Calculated properties

Ge2Pd3 (#164)
functional: GAM
electronic DOS in a window of about ±0.2 eV centered on the Fermi energy: 0.649 states/eV per atom

Ir2NiTi3Zn3 (#189)
functional: DFT (r2SCAN)
remark: doubtful: the average over energy may be far from the value at the Fermi level itself, and can even change the other way
electronic DOS in a window of about ±0.2 eV centered on the Fermi energy: 0.715 states/eV per atom